First-principles data

NbNiGe [No. 62] by DFT-r2SCAN => interband ε2 (3 eV) 15, interband ε2 (5 eV) 11
CaAuCd [No. 62] by DFT-r2SCAN => interband ε2 (0.5 eV) 64, interband ε2 (0.75 eV) 44, interband ε2 (1 eV) 39, interband ε2 (1.25 eV) 22, interband ε2 (1.5 eV) 17, interband ε2 (2 eV) 15
ScAuZn4 [No. 191] by DFT-r2SCAN => interband ε2 (0.5 eV) 62, interband ε2 (0.75 eV) 73, interband ε2 (1 eV) 56, interband ε2 (1.25 eV) 32, interband ε2 (1.5 eV) 26, interband ε2 (2 eV) 16
Mg14ZrCu [No. 38] by DFT-r2SCAN => interband ε2 (0.5 eV) 144, interband ε2 (0.75 eV) 94, interband ε2 (1 eV) 75, interband ε2 (1.25 eV) 56, interband ε2 (1.5 eV) 38, interband ε2 (2 eV) 19
BaSrCa2Ag4 [No. 166] by DFT-r2SCAN => interband ε2 (0.5 eV) 58, interband ε2 (0.75 eV) 20, interband ε2 (1 eV) 8.6, interband ε2 (1.25 eV) 5.6, interband ε2 (1.5 eV) 5.3, interband ε2 (2 eV) 8.7
La2Ir4ZnSi3 [P-4m2] by DFT-r2SCAN => interband ε2 (0.5 eV) 38, interband ε2 (0.75 eV) 28, interband ε2 (1 eV) 27, interband ε2 (1.25 eV) 22, interband ε2 (1.5 eV) 24, interband ε2 (2 eV) 20
Zr6NiAu2 [P-62m] by DFT-r2SCAN => interband ε2 (3 eV) 12, interband ε2 (5 eV) 7.5
Pt2CuAu6 [No. 12] by DFT-r2SCAN => interband ε2 (3 eV) 9.6, interband ε2 (5 eV) 5.3